SiF₄* dissociation to SiF₃* + F* on Si/Mo(321) with 16.2 Si atoms/nm², supercell area of 1.11 nm² by harmonic transition-state theory on r2SCAN+rVV10//rev-vdW-DF2 (remark: the same calculation in rev-vdW-DF2 missed its lab check on clean surfaces' barriers; the surface itself rearranges) → log10 of the backward rate constant in s⁻¹ (300 °C, per site at unit coverages) 0.8
indium zinc oxide (amorphous, 1 In per 5 Zn), Zn atom (bonded to 5 O; to 4 O without the defect; 3.60 Å from the defect) at an O vacancy holding one H (charge -1; as H on metal; the missing O was bonded to 4 Zn; nearest metals Zn at 1.8 Å, Zn at 1.9 Å, Zn at 2.2 Å, Zn at 2.8 Å and Zn at 3.4 Å) by HSE06 on r2SCAN geometries (remark: such values missed their lab check; a learned potential made the glass; it may ionize in a larger cell; metals trap two of the electrons, and in HSE06 such forms are almost never as stable as charge +1) → quadrupole coupling C_Q of ⁶⁷Zn 20.7 MHz
O vacancy near the amorphous ZrO₂/amorphous Al₂O₃ interface, 1.9 Å into the amorphous Al2O3 from interface 1, total charge +1, reaction: H in the O vacancy → the vacancy + H on a nearby anion by r2SCAN + harmonic transition-state theory (remark: one path at one site in one model; the reactants have a lower arrangement; only H's modes are counted; no tunnelling; not checked against measurements) → kinetic isotope effect on the forward rate, hydrogen over deuterium (at 125 °C) 1.7, kinetic isotope effect on the forward rate, hydrogen over deuterium (at 400 °C) 1.5
low-density amorphous InGaZnO₄ (4.75 g/cm³), Zn atom (bonded to 3 O at 1.80 to 2.14 Å), defect-free quenched configuration #7 by r2SCAN with semicore states (remark: such values missed their lab check; a learned potential made the glass) → quadrupole coupling C_Q of ⁶⁷Zn -54.4 MHz
monoclinic HfO₂ (P2₁/c, no. 14), nitrogen–nitrogen complex (Nᵢ–Nᵢ), charge +2, at a 3-fold site of O, C1 symmetry, local vibrational mode: the 2nd highest of 4 by DFT-r2SCAN → share of the mode's kinetic energy (on the other of the defect's two N) 0.66, share of the mode's kinetic energy (on an O 1.31 Å from the defect's N) 0.29, share of the mode's kinetic energy (on one of the defect's two N) 0.02
H adatom on free-standing penta-PdSe₂ monolayer by rev-vdW-DF2 (remark: such values missed their lab check) → transition level above valence band (+1/0) 0.23 eV, transition level below conduction band (+1/0) 1.17 eV, transition level relative to the vacuum level (+1/0) -5.37 eV, transition level above valence band (0/-1) 0.92 eV, transition level below conduction band (0/-1) 0.47 eV, transition level relative to the vacuum level (0/-1) -4.68 eV
amorphous InGaZnO_x (In/Ga/Zn molar ratio 1/2/1), O atom (bonded to 1 In, 2 Ga and 1 Zn at 1.91 to 2.28 Å), defect-free quenched configuration #1 by LAK on r2SCAN geometries (remark: such values missed their lab check; a learned potential made the glass) → quadrupole coupling C_Q of ¹⁷O 2.07 MHz
bare Cu(111), reaction C4H10N* + H2O → BuNH2 + OH* at a full inhibitor layer of butylamine (bound by BuNH2 → C4H10N* + ½ H2; 6.1 per nm²), 1.48 nm² cell by optB88-vdW//r2SCAN+rVV10 (remark: r2SCAN+rVV10 missed its lab check on layers' densities and losses; an unconfirmed saddle) → transition-state energy (relative to the separated reactants) 0.32 eV, largest barrier from a minimum on the path itself 0.01 eV